compound, symmetry, system, theory, lattice parameter a [angstrom], b-axis length [angstrom], c-axis lattice parameter [angstrom], volumetric mass density [g/cm^3], mean nearest-neighbour (NN) spacing [angstrom], shortest Cr–neighbor distance in the first coordination shell [angstrom]
monoclinic CrMnV2O8, C2/m, "(001) biaxial strain, ε = -0.5%", LDA, 8.022, 5.480, 6.004, 4.240, 1.735, 1.883